{"compound": "SrNiTeO6", "space_group": "P312, no. 149", "method": "r2SCAN+U+rVV10", "E_f [eV atom⁻¹]": -1.65}
{"compound": "Eu3Tl2", "space_group": "P4/mbm, no. 127", "method": "r2SCAN+rVV10", "bulk modulus K [GPa]": 32}